Computed values

## Y2CN3Cl in Cmmm, orthorhombic
r2SCAN shifted to the HSE06 gap results
long-wavelength refractive index: 2.13
ε∞: 4.55
refractive index n (λ = 589 nm): 2.20
long-wavelength refractive-index anisotropy: 0.135
birefringence at 589 nm: 0.149
Abbe number: 23

## ScCuRa2O4 in P4/mmm, tetragonal
r2SCAN shifted to the HSE06 gap results
long-wavelength refractive index: 2.06
ε∞: 4.23
refractive index n (λ = 589 nm): 2.12
long-wavelength refractive-index anisotropy: 0.036
birefringence at 589 nm: 0.044
Abbe number: 22